Calculated properties

When the etch step (*Ge)SiI3 + I2(g) → *GeI + SiI4(g) (I2 breaking the last Si-Ge back bond) on Ge(111) with a monolayer of H (one on each outermost Ge atom) (computational cell spanning 1.25 nm² in the surface plane) is calculated with r2SCAN+rVV10 (remark: this method missed its lab check on barriers; a lower path may exist), the E_a (from the adsorbed state) is 1.69 eV, the E(TS) − E(separated reactants) is 1.19 eV, the activation energy of the reverse reaction starting from the adsorbed products is 2.90 eV and the overall E_a (max. rise from any state to a later one, incl. desorption) is 1.69 eV.

When MoO₂Br₂* + BH₂* → MoO₂Br* + BH₂Br* on Mo(111) is calculated with harmonic transition-state theory on rev-vdW-DF2 (remark: this method missed its lab check on barriers; only an estimate, as no saddle converged; a reactant or product has no intact minimum), the common logarithm of the rate constant of the forward reaction in s⁻¹ per site, at 200 °C and unit coverages is -3.8, the common logarithm of the rate constant of the forward reaction in s⁻¹ per site, at 300 °C and unit coverages is -0.9 and the common logarithm of the rate constant of the forward reaction in s⁻¹ per site, at 400 °C and unit coverages is 1.1.

We ran r2SCAN + spin-orbit coupling + Boltzmann transport with a constant relaxation time on rhodium germanide (Rh₂Ge) [Pnma, orthorhombic] (structure optimized with r2SCAN, axes chosen so that c > a > b) (remark: the same calculation in r2SCAN missed its lab check on Hall coefficients for a constant mean free path) and found that its low-field Hall coefficient R_0 for H ∥ a at T = 295 K is 1.94 ×10⁻¹⁰ m³/C, its ordinary Hall effect (OHE) coefficient in a weak b-axis magnetic field at 295 K (negative for electrons) is -1.51 ×10⁻¹⁰ m³/C, its normal Hall coefficient at 295 K in a weak magnetic field parallel to c (negative for n-type conduction) is -4.47 ×10⁻¹⁰ m³/C and its direction-averaged ordinary low-field Hall coefficient R_H at 295 K (negative for electrons) is -1.35 ×10⁻¹⁰ m³/C.

We ran optB88-vdW//rev-vdW-DF2 on the (001) surface plane of rhodium silicide (Rh₂Si) [Pnma, orthorhombic] (outer planes as cut: Rh/Rh/Si/Rh at depths of 0.0/0.8/1.5/1.7 Å, axes: 5.5 × 3.9 × 7.4 Å) (remark: not checked against measurements) and found that its specific surface energy (at mid-range chemical potentials) is 2.8 J/m2.

We ran optB88-vdW//PBE0-D3(BJ) on the gas-phase reaction Mo(N(CH3)2)4 → MoH(N(CH3)2)3 + CH3NCH2 (remark: not checked against measurements; a ground state's spin is unsure) and found that its enthalpy of reaction at 298 K is 188.4 kJ mol⁻¹.

We ran rev-vdW-DF2//r2SCAN+rVV10 on a full inhibitor layer of butanethiol (bound by BuSH + OH* → C4H9S* + H2O) on a-HfO₂ with a surface OH coverage of 6.7 per nm² (3.3 molecules per nm² in a 1.19 nm² surface cell) (remark: r2SCAN+rVV10 missed its lab check on layers' densities and losses; one patch of a glass that a learned potential made) and found that its mean ΔE_r per molecule is -0.11 eV and its reaction energy of putting back the most weakly held molecule is -0.12 eV.

We ran PBEsol (partly with r2SCAN force constants) + T-matrix and Boltzmann transport on Sn_{Al} in aluminium nitride (AlN) (defect charge -1, conc. 1E20 cm-3, w/o free-carrier scattering, directional avg.) (remark: the same calculation in r2SCAN missed its lab check on dopants that give free carriers; the defect's scattering is probably a little low) and found that its lattice thermal conductivity κ_L at room temperature including only the force-constant perturbation of the defect is 114 W/(m K).

When an O atom (bonded to 3 Ga; 3.29 Å from the defect) at an O vacancy holding one H (charge +1; as H on metal; the missing O was bonded to 3 Ga; nearest metals Ga at 1.8 Å, Ga at 1.9 Å, Ga at 2.4 Å, Ga at 3.3 Å and Ga at 3.6 Å) in amorphous Ga2O3 is calculated with r²SCAN (remark: not checked against measurements; a learned potential made the glass; without the cell's charged background, about 0.2 eV higher per unit of positive charge; with the core hole its sign may differ), the initial-state contribution to the O 1s binding energy shift from the average over O atoms in the defect-free film is 0.44 eV and the defect-induced initial-state shift in the O 1s binding energy of the same atom is 0.20 eV.